Simulation summary

Co4Ge4NbTa3 [P-43m], -0.5% strain applied along the [110] axis by r2SCAN => lowest q = 0 optical phonon frequency ν_opt (minus sign if imaginary) 120.8 cm-1
Ir7Cu [Fm-3m] by HSE12+SOC => theoretical band gap 0.00 eV
Cl3Cu [C2/m] by r2SCAN+D3(BJ) => largest atomic spin magnetic moment 0.783 Bohr magnetons
Cr2SSe3 [Cm] by rVV10 (remark: doubtful) => mean S–neighbor distance (3 nearest neighbors) 2.325 angstrom, mean Se–neighbor distance (3 nearest neighbors) 2.462 angstrom
AuIn8Ni3 [Pm-3m] by PBEsol (remark: doubtful) => E_mix (ref. AuIn2 and NiIn2, both Fm-3m) 7.719 meV atom⁻¹
BiCuSeO [P4/nmm], at 12 GPa by HSE06 => theoretical lowest direct bandgap 1.956 eV
In3Ni3Rh3ScY2 [Imm2], (010)-plane biaxial strain: +1% by HSE12s => theoretical band gap 0.00 eV
FI2KSn [P2_1/m], (001)-plane biaxial strain: -1.5% by rVV10 => theoretical lowest direct bandgap 2.483 eV